First-principles data

[r2SCAN+rVV10] Ca single atom on freestanding 1H-MoS2 (monolayer) with a 21.8° tilt grain boundary of 5-7 dislocation cores and S-S bonds (remark: not checked against measurements): penetration barrier through the sheet from the landing site = 2.91 eV
[r²SCAN] N_O defect in a-In-Ga-Zn-O with a cation ratio of In:Ga:Zn = 1:4:1, charge +1, as N bonded to an O, with O bonded to Ga at 1.88 Å, Zn at 2.05 Å, and N bonded to Zn at 1.85 Å, Ga at 1.85 Å (remark: a learned potential made the glass): O–N distance = 1.505 Å, highest harmonic frequency from a partial Hessian of the defect atoms only = 821 cm⁻¹, Bader charge on that O atom = -0.89 e, Bader charge on that N atom = -0.83 e
[r²SCAN] amorphous In-Ga-Zn oxide (In:Ga:Zn = 2:1:1), Zn atom (bonded to 3 O; to 4 O without the defect; 2.49 Å from the defect) at an O vacancy holding one H (charge +1; as H on metal; the missing O was bonded to 2 In and 2 Zn; nearest metals Zn at 2.0 Å, In at 2.2 Å, In at 2.2 Å, Zn at 2.5 Å and Zn at 3.5 Å) (remark: such values missed their lab check; a learned potential made the glass): nuclear quadrupole coupling constant C_Q of ⁶⁷Zn = 58.5 MHz, ηQ = 0.07
[RPBE//r2SCAN+rVV10] LiF(100) facet, ligand transfer F* + HCl → Cl* + HF, which hands Cl to a top Li atom (originally bonded to 5 F), lateral cell area of 1.18 nm² (remark: not checked against measurements): E_ads before reaction (negative = bound) = -0.05 eV, ΔE_rxn (separated reactants → separated products) = 0.46 eV, reaction energy with products still adsorbed, relative to the separated reactants = 0.25 eV, reaction energy of the product desorption step = 0.21 eV